Mo₃Ti₂Ta (I4/mmm) by PET-MAD-S 1.6 (machine-learned potential) -> lowest optical phonon at the zone centre (negative if imaginary) 73.01 cm⁻¹
MoLa₆O₁₂ (R-3) by PET-OMat-S (machine-learned potential) -> shear modulus (Hill average) 53.56 GPa, Young's modulus (Hill average) 139.8 GPa, elastic constant C11 192.2 GPa, elastic constant C12 88.41 GPa, elastic constant C13 80.09 GPa, elastic constant C33 196.6 GPa
Ca₄AsS₂Cl (I4/mmm) by PET-OMAD-S (machine-learned potential) -> lowest optical phonon at the zone centre (negative if imaginary) 97.02 cm⁻¹
TaRu (P4/mmm), -1% biaxial strain in the (100) plane by HSE06 -> theoretical band gap 0.00 eV
Li2ZnTi3O8 (P213), -0.8% biaxial strain in the (001) plane by PBEsol -> volume 10.2 Å³/atom
B2 PtTi (Pm-3m) by PBEsol -> formation energy -0.78 eV/atom
CuLu₃SiSe₇ (P6₃) by r2SCAN -> electron effective mass 0.40 m_e
HfCa₂O₄ (I4/mmm) by PBEsol (remark: without LO-TO splitting) -> highest zone-center phonon 671 cm-1
W₃Si₂ (P4/mbm), +2% biaxial strain in the (001) plane, other dimensions held by r²SCAN+SOC -> density of states within about 0.2 eV of the Fermi level 0.500 states/eV per atom, energy relative to the unstrained cell 20.17 meV/atom, mean in-plane stress, positive in tension 10.79 GPa
Sr₃TeS₆ (C2/m) by HSE06 -> density 3.628 g/cm³, mean distance to the nearest neighbour 2.607 Å, lattice constant a 12.15 Å, lattice constant b 7.120 Å, lattice constant c 7.269 Å, β of the conventional cell 122.0 °
Ni2Ru3 (Immm) by PBEsol -> elastic Debye temperature 513.6 K
Cu₆S₅Se (C222) by PET-OMat-S (machine-learned potential) -> shear modulus (Hill average) 14.60 GPa, Young's modulus (Hill average) 41.40 GPa, Poisson's ratio (Hill average) 0.417, longitudinal speed of sound in a polycrystal 4.660 km/s, transverse speed of sound in a polycrystal 1.754 km/s, elastic Debye temperature 225.7 K
Si₂C₃ (Imma), +2.4% biaxial strain in the (010) plane by r²SCAN+D3(BJ) -> lattice constant a 2.555 Å, lattice constant b 19.94 Å, lattice constant c 4.471 Å, density 2.688 g/cm³, mean distance to the nearest neighbour 1.680 Å, shortest distance from C to its first shell of neighbours 1.481 Å
Zn₂Hg₂MgS₅ (C222₁) by SOGGA -> formation energy -0.63 eV/atom
La4Ag2PbGa (R-3m) by PBEsol -> volume 27.4 Å³/atom
Ir₂MnCe₂ (C2/m) by r2SCAN -> density of states within about 0.4 eV of the Fermi level 1.504 states/eV per atom, spin polarisation near the Fermi level 41.05 %, largest spin moment on one atom 3.697 μB